First-principles data

CaCu<sub>4</sub>Tl [F-43m] by r2SCAN -> formation enthalpy -0.09 eV per atom
In4NP2As [Cm] by MACE-MPA-0 (machine-learned potential) -> Hill shear modulus 26.39 GPa, Hill Young's modulus E<sub>H</sub> 70.37 GPa, Poisson's ratio (Voigt–Reuss–Hill average) 0.333, estimated Vickers hardness (empirical correlation) 3.985 GPa, longitudinal wave velocity of the polycrystalline aggregate 4.475 km s⁻¹, transverse wave speed c<sub>T</sub> in a polycrystalline solid 2.238 km s⁻¹
PbAl<sub>2</sub>O<sub>4</sub> (lead aluminate) [P6<sub>3</sub>22] by PBEsol -> calculated band gap 3.09 eV
CsNa<sub>2</sub>P [Pmmn] by r2SCAN+D3(BJ) (remark: doubtful: it includes the strain energy of another functional's geometry) -> formation enthalpy -0.43 eV per atom
CoPt<sub>3</sub>O<sub>6</sub> [Cmmm] by vdW-DF2 (remark: not the ground state) -> net magnetization 0.30 μ_B/atom
MoAs<sub>2</sub> (molybdenum diarsenide) [C2/m], +3% [001] uniaxial strain by PBEsol -> calculated band gap 0.00 eV [observed: unstrained MoAs2 (C2/m): band gap = 0 eV (a metal, no gap)]
Cu<sub>2</sub>O (copper(I) oxide) [Cmcm] by HSE06 (remark: doubtful: it includes the strain energy of another functional's geometry) -> total-energy difference E − E_Pn-3m 97.08 meV per atom
PH4Br [P4/nmm] by DD-r2SCANH -> calculated band gap 6.55 eV
Ag<sub>3</sub>CuAl<sub>6</sub> [P-3m1] by SevenNet-l3i5 (machine-learned potential) -> Hill shear modulus 17.03 GPa, Hill Young's modulus E<sub>H</sub> 48.03 GPa, elastic tensor component C<sub>11</sub> 104.8 GPa, elastic tensor component C<sub>12</sub> 76.65 GPa, elastic tensor component C<sub>13</sub> 76.45 GPa, elastic tensor component C<sub>33</sub> 134.9 GPa
TiAuZn4 [P6/mmm] by SevenNet-0 (machine-learned potential) (remark: without LO-TO splitting) -> maximum zone-center phonon frequency (no LO-TO splitting) 219 cm^-1
Ag<sub>6</sub>TaNbS<sub>8</sub> [P-4m2] by r2SCAN-L -> formation enthalpy -0.56 eV per atom
Cs<sub>2</sub>CdCl<sub>3</sub>I [I4mm] by r2SCAN+D3(BJ) (remark: doubtful: it includes the strain energy of another functional's geometry) -> formation enthalpy -1.89 eV per atom